Calculated properties

Crystal; Symmetry; Theory; Remark; Formation energy [eV per atom]
Cs2NaLiZn2O4; Cm, no. 8; AM05; -; -1.44
B2PAs; I-42d, no. 122; PET-OMat-S+D3(BJ) (machine-learned potential); -; -0.24
SrLa2Zn3; P4/mmm, no. 123; PET-MAD-S 1.6 (machine-learned potential); -; -0.28
ScTiAuGa; P4mm, no. 99; vdW-DF; -; -0.49
AgAuI2; P63/mmc; r2SCAN; -; -0.23
K2PdS2; Cmc21, no. 36; PBEsol; -; -0.94
SnMoS4; Amm2, no. 38; r2SCAN+D3(BJ); -; -0.46
RbNaTeBr6; P312, no. 149; rSCAN; doubtful: it includes the strain energy of another functional's geometry; -1.19
W3Ge2Si4; C222, no. 21; SevenNet-l3i5 (machine-learned potential); -; -0.16
ZnIr2Te4; Fd-3m, no. 227; PBEsol; -; -0.24
CsRbK2Cd4As4; C2/m; optB86b-vdW; doubtful: it includes the strain energy of another functional's geometry; -0.41
MgAu5As; P4/mmm, no. 123; r2SCAN; -; -0.14
Li5AuO4; C2/m; r2SCAN; -; -1.67
AlTe; C2/m, no. 12; LDA; doubtful: it includes the strain energy of another functional's geometry; -0.32
BaSrAuZn; R3m, no. 160; r2SCAN+D3(BJ)-ATM; -; -0.47
WNiB; Cmcm, no. 63; BEEF-vdW; doubtful: it includes the strain energy of another functional's geometry; -0.28
La3Zn; P4/mmm, no. 123; PET-OMat-S (machine-learned potential); -; -0.16
RuRhPt2; P4/mmm, no. 123; HSE06; doubtful: it includes the strain energy of another functional's geometry; 0.06
MoPt3; I4/mmm, no. 139; AM05; -; -0.30
Hf2PtSe3STe2; Cm, no. 8; r2SCAN+D3(BJ); -; -1.00
Nb2Si3C5; P3m1; MACE-MPA-0 (machine-learned potential); -; -0.01
BaNi2Si2O7; I4/mmm, no. 139; r2SCAN; not the ground state; -2.14
Zr3TeSe2; R32, no. 155; SevenNet-0 (machine-learned potential); -; -1.05
CsTaF6; Fm-3m, no. 225; r2SCAN; -; -3.50
CGe7; Pmm2, no. 25; HSE06; -; 0.29
LaAg5; F-43m; mBEEF; -; -0.23
Ba2Br5; Ibam; SOGGA; -; -2.03
Ti2InN; R-3m, no. 166; SOGGA; -; -1.21
CaScCu2Ge2; P-3m1, no. 164; r2SCAN; -; -0.62
Au2PdZn; P4/mmm; MACE-MPA-0 (machine-learned potential); -; -0.19
Hf2TiSiC4; P3m1, no. 156; r2SCAN; -; -0.30
LaZnGa; Imm2, no. 44; N12; -; -0.59